DFT results

| crystal | space group | system | theory | remark | result |
|---|---|---|---|---|---|
| one Cu atom adsorbed on two epitaxial Cu monolayers constrained to the in-plane lattice of their Rh(111) substrate | - | - | r²SCAN+rVV10 | this method missed its lab check on metal adatoms; the program warned about an electronic state; the slab's magnetism may be an artefact; the added element's arrangement is assumed | E_ads (vs. isolated atom, negative = bound) -3.165 eV |
| a-HfO2 (OH coverage 6.7 nm⁻²) after Ru(dmbd)(CO)3(g) → Ru(dmbd)(CO)2(ads) + CO(g) | - | H2 adsorbed, A = 1.19 nm² per cell | ωB97M-V//r²SCAN+rVV10 | not checked against measurements; one patch of a glass that a learned potential made; the precursor's own reaction is doubtful | non-dissociative adsorption energy (negative if bound) -0.09 eV |
| H3O⁺-mediated Si–Ge bond hydrolysis in Si(GeH3)(OH)2–GeH3 (SiGe cluster model) in aqueous solution | - | microsolvated by 3 extra waters, 1 mol/L etchant, associative route, not the most favorable path found | r²SCAN-D4/SMD//B3LYP-D4 | this method missed its lab check; a structure keeps a stray imaginary mode; probably too high, as the hydronium must stay beside the bond; ωB97M-V's barriers for Ge and SiGe are far above those from measured etch rates | overall free-energy barrier ΔG‡ (25 °C, largest climb from the reactants or any earlier minimum) 121.8 kJ/mol |
| clean tungsten (110) surface | - | ordered monolayer of the alkyne C6H10 (R-C≡CH → RCC* + ½ H2, R = butyl), 4.72 molecules/nm², 1 per cell | optB88-vdW on rev-vdW-DF2 geometries | this kind of calculation missed its lab check; such changes were mostly too negative; noisy by about 0.05 eV | work function difference (coated minus uncoated) -1.09 eV |
| free-standing (001) slab of polar orthorhombic (Pca21) ZrO2 with 2 cation layers | - | spontaneous polarization along c, positive termination takes up 1 OH⁻ and negative termination 1 H⁺, both per 27 Å² | HSE06 on r²SCAN+rVV10 geometries | not checked against measurements; it may have no barrier to the lower form; sensitive to the arrangement of H; only metastable; the k-mesh can miss a band edge | electron affinity from the bulk CBM at the positive polar surface 2.15 eV; bulk-based EA of the negatively polarized surface 1.87 eV |
| the aqueous cleavage of the Ge-O bond of GeH2(GeH3)-OH (a cluster model of germanium) by HF | - | 3 further explicit waters, etchant at 1 mol/L, associative path | ωB97M-V/SMD//B3LYP-D4 | this method missed its lab check; no saddle was found, so a constrained structure stands in for it | second-step (Ge–O bond scission) transition-state electronic energy relative to the reactants at infinite separation -37.7 kJ/mol |
| SiCl2 on the Ni/Si-terminated NiSi(010) surface (b < a < c setting) | - | - | r²SCAN+rVV10//rev-vdW-DF2 | the same calculation in rev-vdW-DF2 missed its lab check on binding energies | ΔG_ads (harmonic approximation, 200 °C, 10 Pa) -1.85 eV; ΔG_ads (harmonic approximation, 300 °C, 10 Pa) -1.58 eV; ΔG_ads (harmonic approximation, 400 °C, 10 Pa) -1.32 eV |
| reaction BCl(NH3)⁺(g) → B(NH3)(g) + Cl⁺(g) | - | - | ωB97M-V//ωB97X-D3(BJ) | not checked against measurements | dissociation energy (T = 0 K) 11.36 eV |
| Mn at the Cu/TiN coincidence phase boundary with (111) planes facing each other and N-terminated TiN | - | 0.66 nm² of interface per solute atom, surface cell ratio 4:3, relative rotation 30°, residual TiN strain -2.4% / -2.4% | RPBE | the same calculation in r2SCAN missed its lab check; an idealized interface, with no sites tried inside the TiN | Rice-Wang embrittlement energy per solute atom, signed negative for embrittlers and positive for cohesion enhancers, solute ending up on the Cu fracture surface 0.84 eV |
| 4H-SiC | P63mc | F on C's site, 4H polytype, hexagonal (h) C site, charge +3, no free-carrier scattering, 1e20 defects/cm³, averaged over directions | r²SCAN + T-matrix and Boltzmann transport | this method missed its lab check on dopants that give free carriers; the defect's scattering is probably a little low; rough, as a distortion around the defect is nearly unstable | lattice thermal conductivity κL at 200 K 282 W m⁻¹ K⁻¹; lattice thermal conductivity κL at 400 K 135 W m⁻¹ K⁻¹; lattice thermal conductivity κL at 600 K 93.3 W m⁻¹ K⁻¹ |
| an N dangling bond (backed by two Si) near the interface of nitrided SiO2 on Si(110) | - | 0.3 Å into the amorphous SiO2 from interface 2, total charge 0, reaction: N-H → bare N + H in a nearby bond | HISS + transition-state theory with a kT/h prefactor | one path at one site in one model; not checked against measurements | lg(kf/s⁻¹), ZPE-corrected, at 125 °C -28.2; lg(kf/s⁻¹), ZPE-corrected, at 400 °C -11.2; log10(k_rev/s⁻¹) with zero-point energy correction at 125 °C -1.2; log10(k_rev/s⁻¹) with zero-point energy correction at 400 °C 4.8 |
| Si | - | V_Si–Se_Si center, charge +1, spin 1/2, about Cs symmetry, nucleus: Si with 3 Si at 2.34 Å, with the most spin | DFT-HSE06 | the isotropic part lacks core polarization | ²⁹Si HFC Axx (principal value of smallest magnitude) -242 MHz; ²⁹Si principal hyperfine coupling constant (intermediate in magnitude) -242 MHz; ²⁹Si principal hyperfine coupling constant of largest magnitude -413 MHz |
| amorphous Ga-Zn-O with Ga:Zn = 5:1 | - | O atom (bonded to 3 Ga; 2.83 Å from the defect) at interstitial H (charge -1; as a hydroxyl; nearest metals Zn at 2.4 Å, Ga at 2.4 Å, Ga at 2.9 Å, Ga at 3.1 Å and Ga at 3.6 Å) | DFT-r2SCAN | such values missed their lab check; a learned potential made the glass; metals trap two of the electrons, and in HSE06 such forms are almost never as stable as charge +1; includes a lasting rearrangement of the glass | ¹⁷O NMR quadrupolar coupling parameter C_Q 5.84 MHz; η (EFG) 0.22 |
| extra lithium atom in compacted amorphous SiO2 | - | lowest-energy site per supercell, averaged over supercells | HSE06 on r²SCAN geometries | not checked against measurements; the glass is a bond-switching model; charge or spin leaves the guest in some cells | transition level ε(1+/0) measured from the VBM 6.26 eV |
| hexagonal Al5Co2 | P6_3/mmc | - | rev-vdW-DF2 | not checked against measurements | ΔGf(200 °C), harmonic approximation -0.436 eV per atom; ΔGf(300 °C), harmonic approximation -0.432 eV per atom; ΔGf(400 °C), harmonic approximation -0.427 eV per atom |
| clean (001)-oriented C54 TiSi2 surface | - | intact adsorbed SiMe3(NMe2), areal coverage of 0.64 per square nanometer | r²SCAN on r²SCAN+rVV10 geometries | the thin slab distorts; the surface is metastable, as it has a lower form; a bond of the surface opens | post-adsorption work function φ 3.23 eV |
| 3-layer-thick H-MoTe2 film stacked AbA-CaC-AbA | - | stacking order: bottom → top, anions: uppercase | rev-vdW-DF2 | not checked against measurements | difference in mean electrostatic potential at the atomic sites (layer 2 minus layer 1, counted from the bottom) 62.7 mV; difference in mean electrostatic potential at the atomic sites (layer 3 minus layer 2, counted from the bottom) -62.7 mV |
| cubic AlP | F-43m | Mg substituting for Al at an intrinsic stacking fault (ISF) on (111), q = -1 | HSE06 on r²SCAN geometries (VASP) | not checked against measurements; uncertain by about 0.005 eV from the potential step across the fault | dopant segregation energy at the site closest to the fault plane, taken from the side of the polar fault with the lower dopant energy, negative values meaning segregation is favored -0.011 eV; dopant segregation energy at the most favorable site near the fault, taken from the side of the polar fault with the lower dopant energy, negative values meaning segregation is favored -0.021 eV |
| an O vacancy near the interface of nitrided SiO2 on the polar faces of 4H-SiC | - | 3.0 Å into the amorphous SiO2 from interface 1, the Si face, (0001), of 4H-SiC against nitrided SiO2, at a site bonded to 2 Si | HISS | one site in one model; a lower state of another sort isn't counted; the same calculation in HSE06 missed its lab check | ε(+2/0) − E_VBM, 4H-SiC 1.17 eV |
| Zr substitutional at the Mo site of freestanding single-layer 2H-MoSe2 | - | - | r²SCAN+rVV10 + spin-orbit coupling | such values missed their lab check | transition level ε(1-/2-) measured from the VBM 1.31 eV; transition level ε(1-/2-) measured down from the CBM 0.16 eV; ε(-1/-2) − E_vac -4.17 eV |
| amorphous multicomponent oxide with In, Ga and Zn cations in a mole ratio of 3:1:2 | - | In atom (bonded to 6 O at 2.10 to 2.34 Å), no defects, quench #3 | HSE06 on r²SCAN geometries | such values missed their lab check, which had only other elements; a learned potential made the glass; the sign means little, as η is near 1 | ¹¹⁵In NQCC (C_Q) -255 MHz |
| O vacancy with added NH near the interface of amorphous Al2O3 on bixbyite In2O3(001) | - | 0.1 Å into the a-Al2O3 from interface 1 | DFT-r2SCAN | one site in one model; includes a wider rearrangement of the stack; not checked against measurements | NH-radical binding energy (bound if >0), q = +1 before and after binding 3.03 eV; NH-radical binding energy (bound if >0), q = 0 before and after binding 4.25 eV |
| α-cristobalite SiO2(101) with 4.9 single silanols per nm² | - | band of the O-H stretch of weakly hydrogen-bonded OH bonded to Si (one mode per cell) at the reacting site before the step O-HfCl3* + H2S → O-HfCl2(SH)* + HCl (earlier: HfCl4 binds at O-H and loses Cl as HCl), 1.6 nm² cell | r²SCAN+rVV10 | - | average bond length for the stretching mode 0.969 Å; bond-projected interatomic force constant in Cartesian coordinates 45.3 eV/Å²; H···Cl H-bond distance 2.26 Å |
| *CNH2 → *CNH + *H on theta-CuAl2(001) (Al-terminated) | - | - | r²SCAN+rVV10//rev-vdW-DF2 | the same calculation in rev-vdW-DF2 missed its lab check | activation energy from the adsorbed reactant 1.37 eV |
| alpha-Al2O3 | R-3c | C on O's site, charge 0, spin 1, about C2 symmetry, nucleus: Al with 5 O at 1.86 to 1.99 Å and 1 C at 1.94 Å, 1.94 Å from the atom with the most spin, mean of 2 alike | PBEsol on HSE06 geometries | the isotropic part lacks core polarization | a_iso(²⁷Al) 2.87 MHz; b(²⁷Al) = (A∥ − A_iso)/2 3.34 MHz |
| zinc-blende GeSi | - | Mn_i defect | r²SCAN with HSE06 band edges | a lower state may be missing; a charge may not be stable | highest stable charge state 2 e |
| interstitial O2 in a-InGaZnO with In:Ga:Zn = 1:3:2 | - | - | HSE06 (relaxed in HSE06) | a learned potential made the glass; not checked against measurements, and a related check on crystals missed | standard deviation among sites neighboring voids of the 0/-2 charge-state transition level 0.26 eV; standard deviation among sites neighboring voids of the 0/-1 charge-state transition level 0.36 eV; standard deviation among sites neighboring voids of the -1/-2 charge-state transition level 0.29 eV |
| non-crystalline InGaZnO4 | - | Ga atom (bonded to 4 O; 3.96 Å from the defect) at an O vacancy holding two H (charge 0; as two H on metals; the missing O was bonded to 2 Ga and 1 Zn; nearest metals Ga at 1.9 Å, Zn at 2.1 Å, Ga at 2.5 Å, Ga at 3.1 Å and Zn at 3.4 Å) | DFT-r2SCAN | such values missed their lab check; a learned potential made the glass | ⁷¹Ga NMR quadrupolar coupling parameter C_Q 16.0 MHz; η (EFG) 0.19 |
| coincidence interface of Mo(110) with N-terminated WC-type TaN(0001) | - | domain-matched at 15:14 surface unit cells, 0.4° twist, TaN carrying strains of 1.4% and -0.7% | r²SCAN+rVV10 | not checked against measurements; an idealized interface | energy per unit area to cleave the Mo just behind its interfacial layer 6.61 J/m^2 |
| gas-phase dissociative ionization e⁻ + AlCl2(OMe) → AlCl2 + OCH3⁺ (rearranged) + 2 e⁻ | - | - | B2GP-PLYP-D3(BJ)//ωB97X-D3(BJ) | not checked against measurements | thermodynamic threshold energy at 0 K 12.02 eV |
| amorphous In-Ga-O with In:Ga = 1:2 | - | In atom (neighbours O at 2.08, 2.13, 2.17, 2.18, 2.25 and 2.36 Å; nearest metal Ga at 2.98 Å; 6.02 Å from the defect) at an O vacancy holding one H (charge 0; as H on metal; the missing O was bonded to 2 In and 1 Ga; nearest metals Ga at 1.6 Å, In at 2.2 Å, In at 2.7 Å, Ga at 3.1 Å and Ga at 3.4 Å) | LAK on r²SCAN geometries | not checked against measurements; a learned potential made the glass; the isotropic part lacks core polarization; this form is never the stable one in HSE06 | ¹¹⁵In Fermi contact hyperfine coupling 251 MHz; smallest-magnitude eigenvalue of the In-115 hyperfine matrix 243 MHz; ¹¹⁵In hyperfine coupling tensor principal component (intermediate in magnitude) 244 MHz; largest-magnitude principal value of the ¹¹⁵In hyperfine tensor 266 MHz |
| gaseous ZrFCl | - | name: chlorofluorozirconium | ωB97M-V without VV10//ωB97X-D3(BJ) | not checked against measurements | static isotropic electronic polarizability α_iso 12.8 Å^3 |